Within MN15, CdZn3Te3Se (space group Pmm2) (remark: doubtful: it includes the strain energy of another functional's geometry) is found to have an enthalpy of mixing ΔH_mix from the Pmm2 end members CdZn3Se4 and CdZn3Te4 of 15.65 meV atom⁻¹.